[DFT (PBEsol)] PtSrSb2 (Cmmm): calculated density = 8.208 g/cm³, mean nearest-neighbour (NN) spacing = 2.754 Å, lattice parameter a = 6.093 Å, lattice parameter b = 8.266 Å, c = 4.228 Å, average distance from the Sb site to its 3 nearest neighbors = 2.831 Å
[DFT (PBEsol)] LiKRbP (P6_3mc): calculated density = 2.135 g/cm³, mean nearest-neighbour (NN) spacing = 2.999 Å, lattice parameter a = 4.706 Å, c = 13.17 Å, average distance from the Li site to its 3 nearest neighbors = 2.717 Å
[hybrid DFT (HSE06)] AlGaCu2SeS3 (P1): calculated density = 4.231 g/cm³, mean nearest-neighbour (NN) spacing = 2.301 Å, lattice parameter a = 5.415 Å, lattice parameter b = 5.435 Å, c = 6.543 Å, Se–neighbour distance averaged over the 4 closest atoms = 2.421 Å
[DFT (r2SCAN)] GeSn2C3 (P3m1): calculated density = 6.516 g/cm³, mean nearest-neighbour (NN) spacing = 2.082 Å, lattice parameter a = 3.461 Å, c = 17.00 Å, average distance from the Sn site to its 4 nearest neighbors = 2.153 Å
[DFT (r2SCAN)] AlCoRuHf (F-43m): calculated density = 10.67 g/cm³, mean nearest-neighbour (NN) spacing = 2.643 Å, lattice parameter a = 6.105 Å, average distance from the Co site to its 8 nearest neighbors = 2.643 Å
[DFT (PBEsol)] LaGaF6 (R-3) (remark: doubtful): calculated density = 3.725 g/cm³, lattice parameter a = 5.845 Å, c = 14.58 Å
[r²SCAN+D3(BJ)] MoSnS3Te (P3m1): calculated density = 5.240 g/cm³, mean nearest-neighbour (NN) spacing = 2.598 Å, lattice parameter a = 3.281 Å, c = 14.90 Å, average distance from the Sn site to its 6 nearest neighbors = 2.897 Å
[DFT (r2SCAN)] AlPdO2 (R-3m): calculated density = 6.627 g/cm³, mean nearest-neighbour (NN) spacing = 1.928 Å, lattice parameter a = 2.830 Å, c = 17.93 Å, average distance from the Al site to its 6 nearest neighbors = 1.895 Å